Computed values

## GaAs, Os-on-Ga substitution, charge-state-specific ground-state geometry
r2SCAN meta-GGA results
remark: the spin is unsure
relaxation volume (charge -1, Fermi level at the valence band top): -0.6 Å³
relaxation volume (charge -1, Fermi level at the conduction band bottom): -18.4 Å³
slope of the formation energy with tensile biaxial strain in the (001) plane (charge -1, Fermi level at the valence band top): 3 meV/%
slope of the formation energy with tensile strain under uniaxial stress along [110] (charge -1, Fermi level at the valence band top, minimum over orientations): -17 meV/%
slope of the formation energy with tensile strain under uniaxial stress along [110] (charge -1, Fermi level at the valence band top, maximum over orientations): 21 meV/%

## diamond cubic Si (Fd-3m), S on Si's site next to interstitial Ni, in its lowest form at each charge
r2SCAN meta-GGA results
relaxation volume (charge +1, Fermi level at the valence band top): 6.0 Å³
relaxation volume (charge +1, Fermi level at the conduction band bottom): 3.1 Å³
slope of the formation energy with tensile biaxial strain in the (001) plane (charge +1, Fermi level at the valence band top, minimum over orientations): -77 meV/%
slope of the formation energy with tensile biaxial strain in the (001) plane (charge +1, Fermi level at the valence band top, maximum over orientations): 2 meV/%
slope of the formation energy with tensile strain under uniaxial stress along [110] (charge +1, Fermi level at the valence band top, minimum over orientations): -73 meV/%
slope of the formation energy with tensile strain under uniaxial stress along [110] (charge +1, Fermi level at the valence band top, maximum over orientations): 7 meV/%

## monoclinic HfO$_2$, complex formed by a Nb-on-Hf substitution and a S-on-O substitution, charge-state-specific ground-state geometry
DD-r2SCAN results
remark: not checked against measurements
relaxation volume (charge +1, Fermi level at the valence band top): -1.3 Å³
relaxation volume (charge +1, Fermi level at the conduction band bottom): -0.1 Å³
slope of the formation energy with tensile biaxial strain in the (001) plane (charge +1, Fermi level at the valence band top): -191 meV/%
slope of the formation energy with tensile strain under uniaxial stress along [100] (charge +1, Fermi level at the valence band top): 53 meV/%

## alpha-Al2O3 (R-3c), Ga on Al's site next to Zr on Al's site, in its lowest form at each charge
HSE06 hybrid DFT results
remark: not checked against measurements
relaxation volume (charge +1, Fermi level at the valence band top): 13.4 Å³
relaxation volume (charge +1, Fermi level at the conduction band bottom): 21.6 Å³
slope of the formation energy with tensile biaxial strain in the (001) plane (charge +1, Fermi level at the valence band top): -304 meV/%
slope of the formation energy with tensile strain under uniaxial stress along [100] (charge +1, Fermi level at the valence band top): -107 meV/%

## AlN, complex formed by a Ge-on-Al substitution and a Ti-on-Al substitution, charge-state-specific ground-state geometry
r2SCAN meta-GGA results
remark: not checked against measurements
relaxation volume (charge +1, Fermi level at the valence band top): 5.4 Å³
relaxation volume (charge +1, Fermi level at the conduction band bottom): 12.2 Å³
slope of the formation energy with tensile biaxial strain in the (001) plane (charge +1, Fermi level at the valence band top): -41 meV/%
slope of the formation energy with tensile strain under uniaxial stress along [100] (charge +1, Fermi level at the valence band top, minimum over orientations): -26 meV/%
slope of the formation energy with tensile strain under uniaxial stress along [100] (charge +1, Fermi level at the valence band top, maximum over orientations): -9 meV/%

## anatase TiO2 (I41/amd), interstitial Br, in the lowest form on its migration path
r2SCAN meta-GGA results
remark: not checked against measurements
relaxation volume (charge +1, Fermi level at the valence band top): 14.0 Å³
relaxation volume (charge +1, Fermi level at the conduction band bottom): 13.5 Å³

## GaN, complex formed by a Mn-on-Ga substitution and a vacant N site, charge-state-specific ground-state geometry
r2SCAN meta-GGA results
remark: not checked against measurements
relaxation volume (charge +1, Fermi level at the valence band top): -1.1 Å³
relaxation volume (charge +1, Fermi level at the conduction band bottom): 4.7 Å³
slope of the formation energy with tensile biaxial strain in the (001) plane (charge +1, Fermi level at the valence band top): -79 meV/%
slope of the formation energy with tensile strain under uniaxial stress along [100] (charge +1, Fermi level at the valence band top, minimum over orientations): -35 meV/%
slope of the formation energy with tensile strain under uniaxial stress along [100] (charge +1, Fermi level at the valence band top, maximum over orientations): -23 meV/%

## 4H-SiC, complex formed by a Cl-on-C substitution and a Mg-on-Si substitution, charge-state-specific ground-state geometry
HSE06 hybrid DFT results
remark: not checked against measurements
relaxation volume (charge +1, Fermi level at the valence band top): 15.4 Å³
relaxation volume (charge +1, Fermi level at the conduction band bottom): 15.8 Å³
slope of the formation energy with tensile biaxial strain in the (001) plane (charge +1, Fermi level at the valence band top): -423 meV/%
slope of the formation energy with tensile strain under uniaxial stress along [100] (charge +1, Fermi level at the valence band top, minimum over orientations): -211 meV/%
slope of the formation energy with tensile strain under uniaxial stress along [100] (charge +1, Fermi level at the valence band top, maximum over orientations): -146 meV/%

## low quartz (SiO$_2$), complex formed by a vacant Si site and interstitial H, charge-state-specific ground-state geometry
DD-r2SCAN results
remark: depends on the cell's size; not checked against measurements
relaxation volume (charge +1, Fermi level at the valence band top): -7.7 Å³
relaxation volume (charge +1, Fermi level at the conduction band bottom): 13.0 Å³

## Nb (Im-3m), S on Nb's site
DFT (PBEsol) results
remark: this method missed its lab check
relaxation volume: -4.0 Å³

## rutile GeO$_2$, complex formed by an As-on-Ge substitution and a Sb-on-Ge substitution, charge-state-specific ground-state geometry
DD-r2SCAN results
remark: the pair may not be bound; not checked against measurements
relaxation volume (charge +2, Fermi level at the valence band top): 6.2 Å³
relaxation volume (charge +2, Fermi level at the conduction band bottom): 22.9 Å³
slope of the formation energy with tensile biaxial strain in the (001) plane (charge +2, Fermi level at the valence band top): -122 meV/%
slope of the formation energy with tensile strain under uniaxial stress along [100] (charge +2, Fermi level at the valence band top): -32 meV/%

## Si2N2O (Cmc21), interstitial Ar, in the lowest form on its migration path
HSE06 hybrid DFT results
remark: not checked against measurements
relaxation volume (charge 0): 13.5 Å³

## wurtzite BeO (P6$_3$mc, No. 186), interstitial Zn, at the global minimum of its migration energy profile
r2SCAN meta-GGA results
remark: a rival form or path lies close; not checked against measurements
relaxation volume (charge 0): 21.1 Å³

## cubic Sc2O3 (Ia-3), F on O's site next to Mg on Sc's site, in its lowest form at each charge
DD-r2SCAN results
remark: not checked against measurements
relaxation volume (charge 0): -1.3 Å³
slope of the formation energy with tensile biaxial strain in the (001) plane (charge 0, minimum over orientations): 12 meV/%
slope of the formation energy with tensile biaxial strain in the (001) plane (charge 0, maximum over orientations): 24 meV/%
slope of the formation energy with tensile strain under uniaxial stress along [110] (charge 0, minimum over orientations): -1 meV/%
slope of the formation energy with tensile strain under uniaxial stress along [110] (charge 0, maximum over orientations): 13 meV/%

## IrSi (Pnma), interstitial F, most stable site, F takes a site of Si and pushes that atom out, F next to 1 Si and 1 Ir, host Si displaced off the lattice sites
r2SCAN meta-GGA results
remark: rough, from a coarse k-mesh
relaxation volume: 12.3 Å³

## monoclinic ZrO2 (P21/c), N on O's site next to N on O's site, in its lowest form at each charge
DD-r2SCAN results
remark: the spin is unsure; not checked against measurements
relaxation volume (charge +2, Fermi level at the valence band top): 4.1 Å³
relaxation volume (charge +2, Fermi level at the conduction band bottom): 4.7 Å³

## GaP, Pd-on-Ga substitution, charge-state-specific ground-state geometry
HSE06 hybrid DFT results
remark: the spin is unsure; not checked against measurements
relaxation volume (charge -1, Fermi level at the valence band top): -1.3 Å³
relaxation volume (charge -1, Fermi level at the conduction band bottom): 1.9 Å³
slope of the formation energy with tensile biaxial strain in the (001) plane (charge -1, Fermi level at the valence band top, minimum over orientations): -32 meV/%
slope of the formation energy with tensile biaxial strain in the (001) plane (charge -1, Fermi level at the valence band top, maximum over orientations): 29 meV/%
slope of the formation energy with tensile strain under uniaxial stress along [110] (charge -1, Fermi level at the valence band top, minimum over orientations): -57 meV/%
slope of the formation energy with tensile strain under uniaxial stress along [110] (charge -1, Fermi level at the valence band top, maximum over orientations): 25 meV/%

## Ag, Mo-vacancy complex, at the global minimum of its migration energy profile
RPBE results
remark: a rival form or path lies close; the same calculation in PBEsol missed its lab check
relaxation volume: -4.2 Å³

## ZrSiO$_4$ (I4$_1$/amd, No. 141), complex formed by a F-on-O substitution and a vacant O site, at the global minimum of its migration energy profile
HSE06 hybrid DFT results
remark: a rival form or path lies close; not checked against measurements
relaxation volume (charge +1, Fermi level at the valence band top): -2.6 Å³
relaxation volume (charge +1, Fermi level at the conduction band bottom): 1.8 Å³

## rutile SnO$_2$ (P4$_2$/mnm, No. 136), Bi-on-Sn substitution, charge-state-specific ground-state geometry
HSE06 hybrid DFT results
remark: not checked against measurements
relaxation volume (charge 0): 9.0 Å³

## CdTe, In-on-Cd substitution, charge-state-specific ground-state geometry
r2SCAN meta-GGA results
remark: not checked against measurements
relaxation volume (charge +1, Fermi level at the valence band top): 7.0 Å³
relaxation volume (charge +1, Fermi level at the conduction band bottom): 19.7 Å³
slope of the formation energy with tensile biaxial strain in the (001) plane (charge +1, Fermi level at the valence band top): -11 meV/%
slope of the formation energy with tensile strain under uniaxial stress along [110] (charge +1, Fermi level at the valence band top): -6 meV/%

## CuAu-I ordered In$_{0.5}$Ga$_{0.5}$As, complex formed by a Zn-on-Ga substitution and a vacant As site, ordered alloy, lowest-energy configuration for each charge state
DD-r2SCAN results
remark: not checked against measurements
relaxation volume (charge 0): -12.0 Å³
slope of the formation energy with tensile biaxial strain in the (001) plane (charge 0): 82 meV/%
slope of the formation energy with tensile strain under uniaxial stress along [100] of the tetragonal cell (charge 0, minimum over orientations): -27 meV/%
slope of the formation energy with tensile strain under uniaxial stress along [100] of the tetragonal cell (charge 0, maximum over orientations): 107 meV/%

## A-La$_2$O$_3$, complex formed by a Hf-on-La substitution and interstitial H, charge-state-specific ground-state geometry
r2SCAN meta-GGA results
remark: not checked against measurements
relaxation volume (charge 0): 0.5 Å³
slope of the formation energy with tensile biaxial strain in the (001) plane (charge 0): 108 meV/%
slope of the formation energy with tensile strain under uniaxial stress along [100] (charge 0, minimum over orientations): -1 meV/%
slope of the formation energy with tensile strain under uniaxial stress along [100] (charge 0, maximum over orientations): 32 meV/%

## cubic BAs (F-43m), interstitial C, in the lowest form on its migration path
DFT (PBEsol) results
remark: not checked against measurements
relaxation volume (charge -2, Fermi level at the valence band top): 10.5 Å³
relaxation volume (charge -2, Fermi level at the conduction band bottom): 12.8 Å³

## β-Ga$_2$O$_3$, complex formed by a Ca-on-Ga substitution and a Sn-on-Ga substitution, charge-state-specific ground-state geometry
DD-r2SCAN results
remark: not checked against measurements
relaxation volume (charge 0): 17.8 Å³
slope of the formation energy with tensile biaxial strain in the (001) plane (charge 0): -333 meV/%
slope of the formation energy with tensile strain under uniaxial stress along [100] (charge 0): -66 meV/%

## zinc-blende BN, complex formed by a Si-on-B substitution and a vacant B site, charge-state-specific ground-state geometry
r2SCAN meta-GGA results
remark: not checked against measurements
relaxation volume (charge 0): 7.7 Å³
slope of the formation energy with tensile biaxial strain in the (001) plane (charge 0, minimum over orientations): -333 meV/%
slope of the formation energy with tensile biaxial strain in the (001) plane (charge 0, maximum over orientations): -226 meV/%
slope of the formation energy with tensile strain under uniaxial stress along [110] (charge 0, minimum over orientations): -178 meV/%
slope of the formation energy with tensile strain under uniaxial stress along [110] (charge 0, maximum over orientations): -106 meV/%

## ordered Hf$_{0.5}$Zr$_{0.5}$O$_2$ (Pc, No. 7), complex formed by a La-on-Zr substitution and a vacant O site, ordered alloy, lowest-energy configuration for each charge state
r2SCAN meta-GGA results
remark: not checked against measurements
relaxation volume (charge 0): 8.1 Å³

## rhombohedral perovskite LaAlO$_3$, complex formed by a N-on-O substitution and a vacant Al site, charge-state-specific ground-state geometry
DD-r2SCAN results
remark: rough, as the host's stress is far from linear; the pair may not be bound; not checked against measurements
relaxation volume (charge -3, Fermi level at the valence band top): 11.2 Å³
relaxation volume (charge -3, Fermi level at the conduction band bottom): 15.2 Å³

## C (Fd$\bar{3}$m, No. 227), complex formed by a substitutional As dopant and a substitutional Be dopant, charge-state-specific ground-state geometry
r2SCAN meta-GGA results
relaxation volume (charge +1, Fermi level at the valence band top): 11.3 Å³
relaxation volume (charge +1, Fermi level at the conduction band bottom): 12.1 Å³
slope of the formation energy with tensile biaxial strain in the (001) plane (charge +1, Fermi level at the valence band top): -568 meV/%
slope of the formation energy with tensile strain under uniaxial stress along [110] (charge +1, Fermi level at the valence band top, minimum over orientations): -405 meV/%
slope of the formation energy with tensile strain under uniaxial stress along [110] (charge +1, Fermi level at the valence band top, maximum over orientations): -156 meV/%

## HfSiO4 (I41/amd), F on O's site next to La on Hf's site, in its lowest form at each charge
DD-r2SCAN results
remark: not checked against measurements
relaxation volume (charge +1, Fermi level at the valence band top): 18.3 Å³
relaxation volume (charge +1, Fermi level at the conduction band bottom): 22.2 Å³

## cubic CaF$_2$, complex formed by an O-on-F substitution and an Y-on-Ca substitution, charge-state-specific ground-state geometry
r2SCAN meta-GGA results
remark: not checked against measurements
relaxation volume (charge 0): 0.7 Å³
slope of the formation energy with tensile biaxial strain in the (001) plane (charge 0): -5 meV/%
slope of the formation energy with tensile strain under uniaxial stress along [110] (charge 0): -1 meV/%

## cubic Y2O3 (Ia-3), Zr on Y's site next to a vacancy of O, in its lowest form at each charge
HSE06 hybrid DFT results
remark: not checked against measurements
relaxation volume (charge 0): -3.1 Å³